DFT results

With r²SCAN, we obtain for PrCuAl3(1 0 3) surface [I4mm] a surface energy γ of 1.5 J m-2.
Calculations on the (11-23) surface of InTa4Se8 [R3m] with r²SCAN (remark: may be polar) yield a surface energy γ of 0.5 J m-2.